Computed values

Task: estimate the DFT-PBEsol result for Rh5Zn [No. 123].
Answer: compression modulus 254 GPa

Task: estimate the DFT-PBEsol result for MgZrZnSn [No. 2].
Answer: compression modulus 88 GPa

Task: estimate the Stillinger-Weber (force field) result for Cd5SSe4 [No. 119].
Answer: compression modulus 55 GPa

Task: estimate the DFT-HSE06 result for K2PdSe2 [No. 36].
Answer: compression modulus 29 GPa

Q: What does PET-OMat-S (machine-learned potential) give for Sc2Pd2Sn [No. 127]?
A: The compression modulus is 98 GPa.

Task: estimate the DFT-r2SCAN result for Hg2Ge2P3As [No. 5].
Answer: compression modulus 71 GPa

Task: estimate the DFT-r2SCAN result for Mg7ZnSeTe7 [Pmm2].
Answer: compression modulus 40 GPa

Q: What does PET-OMat-S (machine-learned potential) give for HfFe4Ni [No. 216]?
A: The compression modulus is 148 GPa.

Q: What does SevenNet-0 (machine-learned potential) give for Ga5Al3N7P [No. 156]?
A: The compression modulus is 156 GPa.

Q: What does EAM (force field) give for Co2Pt3Cu7 [No. 65]?
A: The compression modulus is 164 GPa.

Task: estimate the DFT-r2SCAN result for VMoFe2 [No. 123].
Answer: compression modulus 272 GPa

Task: estimate the DFT-PBEsol result for In4AsNSb2 [No. 6].
Answer: compression modulus 55 GPa

Task: estimate the PET-MAD-S 1.6+D3(BJ) (machine-learned potential) result for Bi3SbSe8 [No. 1].
Answer: compression modulus 24 GPa

Task: estimate the DFT-PBEsol result for SrPd2InSi [No. 129].
Answer: compression modulus 93 GPa

Task: estimate the DFT-r2SCAN result for NbV3Mo2Si2 [No. 25].
Answer: compression modulus 222 GPa

Q: What does DFT-PBEsol give for Pd2Ni [No. 71]?
A: The compression modulus is 206 GPa.

Q: What does DFT-PBEsol give for Sb3Te2Se2 [C2/m]?
A: The compression modulus is 34 GPa.

Q: What does SevenNet-0 (machine-learned potential) give for Sc4ZrTi3Co8 [Pm-3m]?
A: The compression modulus is 141 GPa.

Task: estimate the SevenNet-l3i5 (machine-learned potential) result for CuNi3Sn2Sb [No. 8].
Answer: compression modulus 102 GPa

Q: What does PET-OMAD-S+D3(BJ) (machine-learned potential) give for Ga2TeS [No. 8]?
A: The compression modulus is 36 GPa.

Task: estimate the MACE-MPA-0 (machine-learned potential) result for Ta3Mo3Si8 [Amm2].
Answer: compression modulus 241 GPa

Task: estimate the DFT-PBEsol result for Ca2LaGa6 [P6/mmm].
Answer: compression modulus 58 GPa

Task: estimate the PET-MAD-S 1.6 (machine-learned potential) result for Ta3W4N7 [No. 187].
Answer: compression modulus 296 GPa

Q: What does DFT-HSE06 give for KRb4AuO2Te [No. 123]?
A: The compression modulus is 21 GPa.